Calculated properties

crystal	symmetry	experiment	theory	result
24R-SiC	R3m, #160	SiC (4H, P63mc): electron mass 0.42 m_e (in the basal plane, axially averaged analysis, ODCR); SiC (6H, P63mc): electron mass 2 m_e (along c, 300 K)	DFT-r2SCAN	in-plane electron effective mass m*ab 0.33 m0; me*[001] 45 m0
Cd₅SrCl₁₂	C2/m, #12	-	r2SCAN+rVV10	electron effective mass along [100] 0.39 m0; me* along b 0.39 m0; electron effective mass perpendicular to the ab plane 0.52 m0
Al₄Na₃KSi₄O₁₆	P6₃, #173	-	DFT-r2SCAN	in-plane electron effective mass m*ab 0.50 m0; me*[001] 0.49 m0
Rb2UNp2S6	C2/m	-	r2SCAN+rVV10	electron effective mass along [100] 1.4 m0; me* along b 2.1 m0
NbAgBr₆	R3̄, #148	-	r2SCAN+rVV10	in-plane electron effective mass m*ab 1.1 m0; me*[001] 4.0 m0
Hg₃As₂Br₂	P1̄, #2	-	r2SCAN+rVV10	electron effective mass me* at 10° to [111] 0.15 m0; electron effective mass me* at 28° to [101̄] 0.88 m0; electron effective mass me* (13° off the b-axis) 1.5 m0
FrK2Ga9	I-4m2	-	DFT-r2SCAN	in-plane electron effective mass m*ab 0.50 m0; me*[001] 0.35 m0
PaScS₄	C2/m, #12	-	r2SCAN+rVV10	me* along b 2.0 m0; me*[001] 3.8 m0